{"compound": "MgMoN2", "space_group": "P63/mmc", "method": "DFT-r2SCAN", "remark": "without LO-TO splitting", "highest optical phonon frequency at Γ [cm^-1]": 794}